Simulation summary

Crystal & Symmetry & System & measured & Theory & Remark & Result \\
\hline
YMgZn0.476Al0.524 & P-62m & random alloy & - & r²SCAN & - & E_f -0.34 eV per atom \\
high-pressure delta-vanadia & - & - & V2O5 (Pmmn): cohesive energy = 5.6292 eV per atom (0 K); V2O5 (rhombic, Pmmn): density = 3.357 g/cm³ (291 K) & r²SCAN & - & ΔE_hull 49 meV atom⁻¹; atomization energy per atom 5.79 eV per atom; volumetric mass density 4.23 g/cm^3 \\
tetragonal YTi2Al4 intermetallic & I4/mmm & (100) surface plane, top layer 2 Al, then YTi2 & - & r²SCAN & - & surface formation energy 1.81 J m-2 \\
orthorhombic magnesium scandium gallium oxide MgScGaO4 & Imma & fluorine-on-oxygen substitution, lattice site 8h, frac. coords 0 0.01 0.25, in the growth limit where the defect forms most readily & - & r²SCAN with HSE06 band edges & further charges may be stable & defect formation energy at the valence band maximum (q = +1) -2.66 eV; defect formation energy at the valence band maximum (q = -1) 6.65 eV \\
monoclinic cesium aluminum antimonide Cs3Al2Sb3 & P21/m & tin-on-antimony substitution, 2e site, x = 0.32, y = 0.25, z = 0.46, in the growth limit that most favours the defect & - & r²SCAN+rVV10 with HSE06 band edges & - & defect formation energy at the valence band maximum (q = +1) 0.34 eV; defect formation energy at the valence band maximum (q = 0) 0.71 eV; defect formation energy at the valence band maximum (q = -1) 1.20 eV \\
orthorhombic thallium tantalum sulfide TlTaS3(101) surface & Pnma & top layer S, then Tl & - & r²SCAN & - & half the trace of the surface stress tensor (tensile positive) 0.3 N/m \\
monoclinic strontium calcium oxide SrCa5O6 & C2/m & lithium-on-calcium substitution, Wyckoff position 4h (0, 0.17, 0.5) & - & r²SCAN with HSE06 band edges & further charges may be stable & emission FWHM at 300 K for electron capture in charge state 0 0.61 eV \\
monoclinic YCuZn intermetallic & C2/m & (20-1) surface plane, top layer Y, then Zn & - & r²SCAN & - & E_vac − EF 2.98 eV \\
cubic tantalum(III) nitride & - & isolated Pd solute atom & - & r²SCAN & it replaces Ta & heat of solution ΔH_sol at the solubility limit 0.72 eV; misfit volume ΔV 11.4 Å³ per solute atom \\
Zn2Mo3O8 & P63mc & (10-10) surface, ending in 2 O over Zn2O2, from the bulk band edges & Zn2Mo3O8 (P63mc): electron affinity = 4.4 eV (polycrystalline film, from UPS valence band edge and optical gap) & HSE & - & electron affinity χ 4.08 eV \\
hexagonal scandium indium selenide Sc2InSe(0001) surface & P63/mmc & top layer In, then Sc and, on the other side, top layer Sc, then Se & - & r²SCAN & - & mean surface excess energy per unit area 1.52 J m-2; mean direction-averaged surface stress (tensile positive) 1.7 N/m \\
NaZn13-type LaCu13(100) surface & - & top layer a half-occupied layer of La, then 2 Cu & - & r²SCAN & - & half the trace of the surface stress tensor (tensile positive) 0.9 N/m \\